DFT (r2SCAN) gives the (100) surface of Ag₅La₄Pd₂ (#10) (14.8 Å film) a work function Φ of 3.50 eV. DFT (PBEsol) predicts that a neutral Sn-on-Se antisite (site 4 of 6) in a sheet of TiSnSSe3 (36-atom cell) (remark: doubtful) has a work function Φ of 5.21 eV. r2SCAN+SOC gives the (100) surface of B₃W₂ (#44) (9.1 Å film) a work function Φ of 5.10 eV. DFT (PBEsol) gives the (001) surface of lacunar spinel V4GeSe8 (F-43m) (15.1 Å film) a work function Φ of 4.80 eV. rVV10 gives an atomically thin sheet of ordered ZrSe₁.₅Te₀.₅ (#8) (1 layer) a work function Φ of 5.16 eV. DFT (PBEsol) gives the (110) surface of Pt₂ScY (#225) (7.1 Å film) a work function Φ of 3.57 eV. optB86b-vdW gives the (110) surface of Co₃Ti₂Y (#123) (10.5 Å film) a work function Φ of 3.76 eV. DFT (PBEsol) predicts that the (100) surface of Ag₂AsSbSr (#129) (6.9 Å film) has a work function Φ of 4.23 eV.